DFT results

orthorhombic platinum monosilicide (Pnma, orthorhombic) by r²SCAN => distance from platinum to the furthest atom in its first coordination sphere 2.933 Å
RuPtO4 (Cmmm, orthorhombic) by GGA-PBEsol => distance from platinum to the furthest atom in its first coordination sphere 2.006 Å
CaCl2-type platinic oxide by GGA-PBE => distance from platinum to the furthest atom in its first coordination sphere 2.035 Å
Pt5PdGe2Si (Amm2, orthorhombic), +1.5% strain applied along the [010] axis by r²SCAN => distance from platinum to the furthest atom in its first coordination sphere 2.967 Å, average strain perpendicular to the loading direction -0.628 %
Ti3PtSi4 (Pm, monoclinic), -0.75% isotropic strain within the (010) plane by GGA-PBE => distance from platinum to the furthest atom in its first coordination sphere 2.807 Å, εzz (z normal to the (010) plane) 0.646 %
Pt2Pb7Sn (Cm), +1% biaxial strain in the (001) plane by GGA-PBEsol => distance from platinum to the furthest atom in its first coordination sphere 2.959 Å, εzz (z normal to the (001) plane) -1.032 %
PtPd2Ni5Si8 (Pm, monoclinic), -1.5% isotropic strain within the (100) plane by GGA-PBEsol => distance from platinum to the furthest atom in its first coordination sphere 2.792 Å, εzz (z normal to the (100) plane) 1.398 %
TiPt2NiSi4 (Pm, monoclinic), +1% strain applied along the [010] axis by GGA-PBE => distance from platinum to the furthest atom in its first coordination sphere 2.978 Å, average strain perpendicular to the loading direction -0.347 %
Fe2PtNi (Pmmm, orthorhombic), -0.8% isotropic strain within the (010) plane by GGA-PBEsol => distance from platinum to the furthest atom in its first coordination sphere 2.615 Å, εzz (z normal to the (010) plane) 0.847 %
PtNi3Ge2Si2 (Pm, monoclinic), -0.75% isotropic strain within the (001) plane by GGA-PBE => distance from platinum to the furthest atom in its first coordination sphere 2.893 Å, εzz (z normal to the (001) plane) 0.759 %
ordered PtIn1.5Al0.5 (Cmmm, orthorhombic), -1.5% isotropic strain within the (001) plane by GGA-PBEsol => distance from platinum to the furthest atom in its first coordination sphere 2.822 Å, εzz (z normal to the (001) plane) 1.662 %
Re3Fe3Pt2 (Amm2, orthorhombic), -1.5% strain applied along the [001] axis by GGA-PBEsol => distance from platinum to the furthest atom in its first coordination sphere 2.727 Å, average strain perpendicular to the loading direction 0.428 %
PtNi7Si8 (Cm, monoclinic), +3% strain applied along the [010] axis by GGA-PBE => distance from platinum to the furthest atom in its first coordination sphere 2.772 Å, average strain perpendicular to the loading direction -1.216 %
PtNiGeSi (Pm), +1.5% biaxial strain in the (001) plane by GGA-PBE => distance from platinum to the furthest atom in its first coordination sphere 3.004 Å, εzz (z normal to the (001) plane) -1.555 %
ordered PtS0.75Se0.75Te0.5 (Pm, monoclinic), +0.8% strain applied along the [010] axis by GGA-PBEsol => distance from platinum to the furthest atom in its first coordination sphere 2.672 Å, average strain perpendicular to the loading direction -0.407 %
TaPt3 (Pmmn), -3% biaxial strain in the (001) plane by r²SCAN => distance from platinum to the furthest atom in its first coordination sphere 2.906 Å, εzz (z normal to the (001) plane) 3.093 %
Pt2Pd2GeSi3 (Pm), +2% biaxial strain in the (001) plane by GGA-PBEsol => distance from platinum to the furthest atom in its first coordination sphere 3.042 Å, εzz (z normal to the (001) plane) -1.989 %
PtPd5Si3 (Amm2, orthorhombic), +0.75% strain applied along the [001] axis by GGA-PBE => distance from platinum to the furthest atom in its first coordination sphere 2.480 Å, average strain perpendicular to the loading direction -0.313 %
Fe2Pt3Ni3 (Cmmm, orthorhombic), +3% strain applied along the [010] axis by GGA-PBE => distance from platinum to the furthest atom in its first coordination sphere 2.715 Å, average strain perpendicular to the loading direction -1.012 %
HfPtSe4 (P2/m, monoclinic), +0.8% isotropic strain within the (100) plane by PBE+D3(BJ) => distance from platinum to the furthest atom in its first coordination sphere 2.582 Å, εzz (z normal to the (100) plane) -0.751 %
Mn2Fe3Pt4Ni3 (Amm2) by GGA-PBE => distance from platinum to the furthest atom in its first coordination sphere 2.746 Å
PdPt2NiSi4 (Pm, monoclinic), at 4 GPa by r²SCAN => distance from platinum to the furthest atom in its first coordination sphere 2.896 Å, volumetric change -2.080 %
Pt5Al3 (Pbam, orthorhombic), -2.4% isotropic strain within the (001) plane by GGA-PBEsol => distance from platinum to the furthest atom in its first coordination sphere 3.106 Å, εzz (z normal to the (001) plane) 2.881 %
PtCu4 (Immm), +0.8% biaxial strain in the (001) plane by GGA-PBEsol => distance from platinum to the furthest atom in its first coordination sphere 2.685 Å, εzz (z normal to the (001) plane) -0.761 %